Computed values

HSE06 run on melt-quenched amorphous O66.67Si33.33, Zn_i (remark: this method failed its lab check; a learned potential made the glass; HSE06 spreads holes too much in silica) finished: standard deviation over sites of the transition level above valence band (+2/+1) = 0.33 eV, standard deviation over sites of the transition level above valence band (+1/0) = 0.21 eV